* SiGe3 (P63mc): PET-OMat-S (machine-learned potential) enthalpy of formation 0.02 eV/atom